Computed values

With r2SCAN+rVV10, we obtain for mixed H/F-terminated Ge(100)-(2×1), made from the one-H-per-dimer-atom surface by replacing 3.1 H per nm² with F (1.28 nm² cell) a pre-modification mean Bader charge of surface Ge that becomes bonded to 1 added F of 0.31 e, a q_Ge from Bader analysis, averaged over surface Ge with 1 bonded added F, after modification of 0.68 e, an avg. Ge-Ge back bond length, surface before modification, intact bonds, surface Ge with 1 added F of 2.463 Å and an average length of the unbroken Ge–Ge back bonds after surface modification, for surface Ge atoms with 1 added F attached of 2.467 Å.